* As2 Ir1 La1 Pd1 in P4/nmm, #129: r2SCAN meta-GGA Bader volume averaged over La sites 20.9 Å³, Bader volume averaged over Ir sites 20.6 Å³, Bader volume averaged over Pd sites 18.9 Å³, Bader volume averaged over As sites 17.9 Å³
* Cs2TlScI6 in R-3: r2SCAN+rVV10 ΔE_hull 33 meV/atom, atomization energy per atom 3.12 eV per atom, ρ 4.68 g cm⁻³, E_form (SOC) -1.409 eV per atom
* LaCuAl in C2/m: r2SCAN meta-GGA interband contribution to ε_2 at 0.5 eV 67, interband contribution to ε_2 at 0.75 eV 42, interband contribution to ε_2 at 1 eV 29, interband contribution to ε_2 at 1.25 eV 26, interband contribution to ε_2 at 1.5 eV 24, interband contribution to ε_2 at 2 eV 18
* Ba4 Fe3 O10 in Cmce, #64: r2SCAN+U ΔE_hull 13 meV/atom, ρ 6.02 g cm⁻³
* Ba4Te3S in Pmmm: r2SCAN+rVV10 average partial charge on barium by Bader partitioning 1.42 e, average partial charge on tellurium by Bader partitioning -1.40 e, average partial charge on sulfur by Bader partitioning -1.50 e
* Ag3 Sn1 Y4 in I4/mmm, #139: r2SCAN meta-GGA interband contribution to ε_2 at 0.5 eV 68, interband contribution to ε_2 at 0.75 eV 24, interband contribution to ε_2 at 1 eV 18, interband contribution to ε_2 at 1.25 eV 20, interband contribution to ε_2 at 1.5 eV 17, interband contribution to ε_2 at 2 eV 13
* SrAg3Ga in I4mm: r2SCAN meta-GGA modulus of the gallium nuclear quadrupole coupling e²Qq/h 3.88 MHz, Ga NQR frequency ν_NQR (highest line) 1.94 MHz
* C38H30S2 in P-1, #2: r2SCAN+rVV10 stiffness coefficient c44 6.6 GPa, stiffness coefficient c55 7.8 GPa, stiffness coefficient c66 3.8 GPa, stiffness coefficient c14 0.0 GPa, stiffness coefficient c15 -2.4 GPa, stiffness coefficient c16 -0.3 GPa
* Cs4CdBi2 in R-3m: r2SCAN+rVV10 Cs 5p electron count per atom (filled states) 6.0, centroid of the occupied Cs 5p PDOS (E_VBM = 0) -9.65 eV, Cd 4d electron count per atom (filled states) 10, centroid of the occupied Cd 4d PDOS (E_VBM = 0) -8.63 eV, Bi 6s electron count per atom (filled states) 1.9, centroid of the occupied Bi 6s PDOS (E_VBM = 0) -9.59 eV
* Cu9 Y3 Zn2 in Immm, #71: r2SCAN meta-GGA Y 4d electron count per atom (filled states) 2.4, occupied Y 4d band center relative to the Fermi level -2.50 eV, Cu 3d electron count per atom (filled states) 9.7, occupied Cu 3d band center relative to the Fermi level -3.18 eV, Zn 3d electron count per atom (filled states) 10, occupied Zn 3d band center relative to the Fermi level -7.52 eV
* Au1 Fe2 Pd3 in P4/mmm, #123: r2SCAN meta-GGA enthalpy of formation -0.13 eV per atom
* Cl6 Cs2 H1 Tl1 in I4mm, #107: r2SCAN+rVV10 electric field gradient V_zz at H 2.39 ×10²¹ V/m², asymmetry parameter η of the H EFG tensor 0.00, modulus of the hydrogen nuclear quadrupole coupling e²Qq/h 0.165 MHz, H NQR frequency ν_NQR (highest line) 0.124 MHz
* Co1 Mn1 O4 in Pmc2_1, #26: r2SCAN+U+rVV10 bulk modulus 78 GPa
* Ti3Fe4Zn in P4/mmm: r2SCAN meta-GGA Ti 3d partial density of states at the Fermi level per eV per Ti atom 0.38, Fe 3d partial density of states at the Fermi level per eV per Fe atom 0.50, Zn 3d partial density of states at the Fermi level per eV per Zn atom 0.012
* NaLuS2 in R-3m: r2SCAN meta-GGA average partial charge on sodium by Bader partitioning 0.87 e, average partial charge on lutetium by Bader partitioning 1.99 e, average partial charge on sulfur by Bader partitioning -1.43 e
* Cr3 In2 O8 in C2/m, #12: r2SCAN+U stiffness coefficient c46 -5.6 GPa
* Ir1 Nb2 Ti1 in Ama2, #40: r2SCAN meta-GGA abs. cross section per particle volume (small sphere in water, 400–700 nm) 10 μm²/μm³, abs. cross section per particle volume (small sphere in water, 700–1350 nm) 2.9 μm²/μm³
* Ag2 Au4 Zn1 in Cmmm, #65: r2SCAN meta-GGA ε_1 at 633 nm -18, imaginary permittivity ε″ at 633 nm 4.9
* Sr2SnSe2S2 in P21/m: r2SCAN+rVV10 average partial charge on strontium by Bader partitioning 1.56 e, average partial charge on tin by Bader partitioning 1.38 e, average partial charge on selenium by Bader partitioning -1.06 e, average partial charge on sulfur by Bader partitioning -1.19 e
* Al3 Ru4 W1 in I4/mmm, #139: r2SCAN meta-GGA interband contribution to ε_2 at 3 eV 26, interband contribution to ε_2 at 5 eV 10
* F6 Np1 Rb3 in C2, #5: r2SCAN shifted to the HSE06 gap calculated optical absorption onset relative to E_g 2.00 eV, threshold energy for direct absorption of 10 per micrometer 4.82 eV, coefficient of direct absorption for 589 nm light 0.00 per μm, ideal solar cell efficiency for a 0.5 μm thick absorber with direct absorption only 2.3 %
* Ga1 Li1 Na2 P2 in Ibam, #72: r2SCAN meta-GGA average volume per atom 19.1 Å^3/atom
* Os1 Pt1 Sc2 in Fm-3m, #225: r2SCAN meta-GGA calculated band gap with SOC 0.00 eV
* Ge1 Ni1 O3 in Pmma, #51: r2SCAN+U calculated volume deformation potential of the minimum direct band gap -0.23 eV, logarithmic derivative of the magnetic moment with respect to volume 0.04, K 59.6 GPa
* Al4 Co1 O8 Zn1 in F-43m, #216: r2SCAN+U O 2p electron count per atom (filled states) 5.2, centroid of the occupied O 2p PDOS (E_VBM = 0) -3.58 eV
* LiAcVN3 in Cmcm: r2SCAN meta-GGA electric field gradient V_zz at Li 0.15 ×10²¹ V/m², asymmetry parameter η of the Li EFG tensor 0.76, modulus of the lithium nuclear quadrupole coupling e²Qq/h 0.145 MHz, Li NQR frequency ν_NQR (highest line) 0.079 MHz, electric field gradient V_zz at Ac 28.6 ×10²¹ V/m², asymmetry parameter η of the Ac EFG tensor 0.21
* As2 Bi2 Hf1 Ti3 in P3m1, #156: r2SCAN meta-GGA shear modulus of elasticity 61.0 GPa, Young's modulus of elasticity 154 GPa, lateral contraction ratio ν 0.26, ρ 8.99 g cm⁻³, K 106 GPa, universal elastic anisotropy index 0.77
* Y2Pd3Au2 in C2/m: r2SCAN meta-GGA shear modulus of elasticity 39.9 GPa, Young's modulus of elasticity 107 GPa, lateral contraction ratio ν 0.35, ρ 11.3 g cm⁻³, K 114 GPa, universal elastic anisotropy index 1.2
* Al3 Lu1 Ni2 in P6/mmm, #191: r2SCAN meta-GGA interband contribution to ε_2 at 0.5 eV 88, interband contribution to ε_2 at 0.75 eV 56, interband contribution to ε_2 at 1 eV 36, interband contribution to ε_2 at 1.25 eV 22, interband contribution to ε_2 at 1.5 eV 13, interband contribution to ε_2 at 2 eV 11
* Ca1 La1 Se4 Y2 in P2/m, #10: r2SCAN+rVV10 interband contribution to ε_2 at 0.5 eV 54, interband contribution to ε_2 at 0.75 eV 12, interband contribution to ε_2 at 1 eV 4.3, interband contribution to ε_2 at 1.25 eV 2.4, interband contribution to ε_2 at 1.5 eV 1.9, interband contribution to ε_2 at 2 eV 2.3
* Cu2 Ir1 Sc3 in P-3m1, #164: r2SCAN meta-GGA ρλ product along the least favorable axis 14.9 ×10⁻¹⁶ Ω m²
* Cd1 Cl6 Ir1 Na1 in P-31c, #163: r2SCAN+rVV10 average partial charge on sodium by Bader partitioning 0.89 e, average partial charge on cadmium by Bader partitioning 1.21 e, average partial charge on iridium by Bader partitioning 1.07 e, average partial charge on chlorine by Bader partitioning -0.53 e